Computed values

compound & system & theory & remark & result \\
\hline
Hf$_{0.5}$Zr$_{0.5}$O$_2$ with the monoclinic P21/c structure, Al acceptors on 6.25% of the cation sublattice, O-site vacancies (1.56%) providing charge compensation & stress-free, one quasi-random Hf15Zr15Al2O63 cell & PBEsol & not checked against measurements & theoretical energy gap (counting any defect levels) 3.7 eV \\
reaction Me-amd* → CH3NC(CH3)NCH2* + H* on Al/Rh-terminated RhAl(110) & Me-amd: N,N'-dimethylacetamidinate & harmonic transition-state theory on r2SCAN+rVV10//rev-vdW-DF2 & the same calculation in rev-vdW-DF2 missed its lab check on barriers & log10 of the forward rate coefficient in s⁻¹ at 200 °C 6.8; log10 of the forward rate coefficient in s⁻¹ at 300 °C 7.8; log10 of the forward rate coefficient in s⁻¹ at 400 °C 8.5; log10(k$_{rev}$/s⁻¹) at 300 °C, per site at unit coverages 5.6 \\
the gas-phase reaction SiHMe(OEt)2 + NH3 → SiH(NH2)(OEt)2 + CH4 & - & PBE0-D3(BJ) & - & ΔH(298 K) of reaction -63.0 kJ/mol; ΔS of reaction at T = 298 K and p = 1 bar -6 J/(mol K) \\
Ta(CH$_3$O)$_5$ on Si-terminated TaSi$_2$(10$\bar{1}$2) & - & r2SCAN+rVV10//rev-vdW-DF2 & the same calculation in rev-vdW-DF2 missed its lab check & adsorption energy E$_{ads}$ (negative = bound) -2.05 eV; E$_{form}$ using solid Ta and CH$_4$, H$_2$O and H$_2$ gases as references 0.36 eV \\
bare C54 TiSi$_2$(001) surface & reaction C2H3O2* → C2H3O* + O* at a full inhibitor layer of acetic acid (bound by AcOH → C2H3O2* + H*; 3.2 per nm²), 1.57 nm² cell & r2SCAN+rVV10 & this method missed its lab check on layers' densities and losses; the products may lie far above their lowest places; the slab has a lower form & energy of reaction to the adsorbed products 0.14 eV \\
isolated neutral Ag–Pt atom pair & lowest electronic state found, relative to the separate atoms & scalar-relativistic ωB97M-V & not checked against measurements & interatomic potential at 0.4 Å 8145.2 eV; interatomic potential at 0.45 Å 5651.6 eV; interatomic potential at 0.5 Å 4040.1 eV; interatomic potential at 0.6 Å 2215.7 eV; interatomic potential at 0.7 Å 1271.4 eV; interatomic potential at 0.8 Å 742.9 eV \\
alpha-alumina & sodium in an interstitial position, charge +1 & PBEsol & - & on-site IFC of Na (softest axis) 15.3 eV/Å²; on-site force constant of Na along the intermediate principal axis 15.3 eV/Å²; Na self-force constant along the stiffest principal axis 28.1 eV/Å² \\
isolated neutral B–Ta atom pair & lowest electronic state found, relative to the separate atoms & scalar-relativistic CCSD(T) & not checked against measurements & interatomic potential at 0.5 Å 568.7 eV; interatomic potential at 0.6 Å 319.3 eV \\
solid Cu2(C9H18N2)2(OtBu)2 (C9H18N2 has SMILES CC(C)N1[C-]=[N+](C(C)C)CC1) & molecular crystal, space group P21/c, 2 formula units per primitive cell & rev-vdW-DF2 & - & d$_{avg}$(Cu–C) 1.841 Å; d$_{avg}$(Cu–O) 1.977 Å; shortest intermolecular hydrogen–hydrogen contact distance 2.18 Å; closest approach of carbon and hydrogen atoms in different molecules 2.86 Å; closest approach of oxygen and hydrogen atoms in different molecules 2.65 Å; closest approach of copper and carbon atoms in different molecules 4.13 Å \\
amorphous InGaZnO_x (In/Ga/Zn molar ratio 5/1/6) & In atom (bonded to 5 O; 3.52 Å from the defect) at an O vacancy holding one H (charge -1; as H on metal; the missing O was bonded to 1 In, 1 Ga and 1 Zn; nearest metals Ga at 1.6 Å, In at 2.2 Å, Zn at 2.9 Å, In at 3.3 Å and In at 3.5 Å) & HSE06 on r2SCAN geometries & such values missed their lab check, which had only other elements; a learned potential made the glass; it may ionize in a larger cell; metals trap two of the electrons, and in HSE06 such forms are almost never as stable as charge +1 & C_Q (e²qQ/h) of ¹¹⁵In -230 MHz \\
the gas-phase reaction [InCl2(OH)]2 → 2 InCl2(OH) & - & ωB97M-V//PBE0-D3(BJ) & not checked against measurements & dissociation enthalpy ΔH at 298 K 222.8 kJ/mol; reaction Gibbs energy, Δ$_r$G, at T = 298 K and p = 1 bar 162 kJ/mol; reaction Gibbs energy, Δ$_r$G, at T = 500 K and p = 1 bar 118 kJ/mol; reaction Gibbs energy, Δ$_r$G, at T = 700 K and p = 1 bar 74 kJ/mol \\
a-SiO$_2$ functionalized with OH at 4.1 groups/nm² & surface O atom (bonded to H and Si, and to Hf of the adsorbate; 0.6 Å below the adsorbate-free surface's top heavy atom) beside the adsorbed product of the step O-H* + (O)2Hf(NEtMe)2* → (O)3Hf(NEtMe)* + HNEtMe (earlier: Hf(NEtMe)4 binds at O-H and loses NEtMe as HNEtMe, then the grafted group loses NEtMe as HNEtMe to another O-H), coverage 0.69 per nm² & r2SCAN+rVV10 & one small patch, and a learned potential made the glass; the surface is metastable, as it has a lower form; the product may have lower forms & oxygen–hydrogen bond length 0.97 Å; oxygen–silicon bond length 1.66 Å; O–Hf bond length to the adsorbate 2.33 Å \\
bare ($\bar{1}$11) surface of monoclinic ZrO$_2$ & surface Zr atom (bonded to 6 O, and to C of the adsorbate; 1.4 Å below the adsorbate-free surface's top heavy atom) beside intact adsorbed Ru(EtCp)2, coverage 0.75 per nm² & r2SCAN ΔSCF on r2SCAN+rVV10 geometries & its lab check passed, but had no case like this; less sure for a transition metal in a compound & E$_B$(Zr 3d5/2) − E$_B$(substrate Zr 3d5/2) 0.00 eV; Zr 3d5/2 core-level shift excluding final-state screening, relative to the same line of the substrate 0.07 eV; Zr 3d5/2 XPS shift due to final-state effects, measured from the substrate's own peak -0.07 eV \\
amorphous HfO$_2$ with 6.7 OH per 100 Å² of surface & reaction OH* + PhPO3H2 → C6H6O3P* + H2O (PhPO3H2 = phenylphosphonic acid), 1.19 nm² cell, gas at 10 Pa & transition-state theory on HSE06-D3(BJ)//r2SCAN+rVV10 & r2SCAN+rVV10 missed its lab check on sticking probabilities; no saddle was found; one patch of a glass that a learned potential made; other bonds change too; with estimated vibrations & lg(r$_{net}$ / s⁻¹) per site, competing pathways excluded, T = 150 °C 4.3; lg(r$_{net}$ / s⁻¹) per site, competing pathways excluded, T = 250 °C 4.3; lg(r$_{net}$ / s⁻¹) per site, competing pathways excluded, T = 350 °C 3.8; lg(r$_{net}$ / s⁻¹) per site, competing pathways excluded, T = 450 °C 3.5 \\
Σ5 (110)/(7-10)[001] asymmetric tilt grain boundary in fcc Ir & - & LAK + Landauer transport & the same calculation in r2SCAN missed its lab check & specific resistance 0.717 fΩ m²; ⟨R⟩ for electrons impinging from the (110) grain 58.6 %; ⟨R⟩ for electrons impinging from the (7$\bar{1}$0) grain 59.0 %; specific Landauer conductance (per unit area) 0.8201 ×10¹⁵ S/m² \\
isolated neutral Li–Tc atom pair & lowest electronic state found, head-on collision, by centre-of-mass energy & scalar-relativistic PBE0 & not checked against measurements & distance of closest approach at 1000 eV 0.3183 Å; distance of closest approach at 3000 eV 0.1842 Å \\